Calculated properties

Cd3Zn2S4Se (space group R3m), uniaxial strain ∥ [11-20]: -1%
functional: r2SCAN
minimum optical phonon frequency ω_min at the Γ point (imaginary modes negative): 26.00 cm⁻¹

BaYSe2F (space group P4/mmm), biaxial ε_∥ = -3%, (001) plane
functional: r2SCAN
unit-cell edge length a: 5.420 Å
unit-cell edge length c: 4.389 Å
ρ: 5.192 g/cm^3
mean nearest-neighbour (NN) spacing: 2.659 Å
shortest Y–neighbor distance in the first coordination shell: 2.194 Å
first-shell Y bond distance (max.): 2.194 Å

Al3InAs4 (space group P-43m)
functional: r2SCAN0
theoretical minimum direct band gap: 3.027 eV

α-Ti
functional: optB88-vdW
N(E) within ~0.4 eV of E_F: 1.355 states/eV per atom

AgInSeTe (space group R3m)
functional: vdW-DF-C09
formation energy from the elements: -0.20 eV per atom

Ag2ZnGeSe2Te2 (space group C2)
functional: SevenNet-0 (machine-learned potential)
polycrystalline shear modulus in the Voigt-Reuss-Hill approximation: 8.02 GPa
E_Hill: 22.63 GPa
ν (Hill average): 0.410
longitudinal sound velocity v_l (polycrystalline): 3.076 km s⁻¹
speed of sound (shear waves, polycrystal): 1.201 km s⁻¹
θ_D from elastic constants: 132.5 K

RhPt3 (space group I4/mmm)
functional: PBEsol
electron-phonon resistivity at 300 K: 9.7 μΩ cm

MgPb3Sn2S6 (space group C2/m), 4 GPa
functional: HSE06
unit-cell edge length a: 17.68 Å
b: 4.012 Å
unit-cell edge length c: 8.103 Å
ρ: 6.463 g/cm^3
mean nearest-neighbour (NN) spacing: 2.710 Å
average S-site bond length (6 nearest neighbors): 2.854 Å

YGeS (space group P4/nmm)
functional: r2SCAN
minimum optical phonon frequency ω_min at the Γ point (imaginary modes negative): 78.98 cm⁻¹

Ba2Zn2SiPb (space group P-6m2), +0.75% shear, axes [1-100] and [11-20]
functional: HSE06
minimum optical phonon frequency ω_min at the Γ point (imaginary modes negative): 50.48 cm⁻¹

Sr2AuO2Br (space group R-3m)
functional: BEEF-vdW
minimum optical phonon frequency ω_min at the Γ point (imaginary modes negative): 47.22 cm⁻¹

TiPtAl2 (space group P4/mmm), in the unit cell of TiNiAl2
functional: PBEsol
e-ph resistivity at room temperature (I ∥ ab): 17.71 μΩ cm
phonon contribution to the c-axis resistivity at room temperature: 16.22 μΩ cm
electron-phonon coupling strength λ: 0.228
electron mean free path λ (300 K): 16.11 nm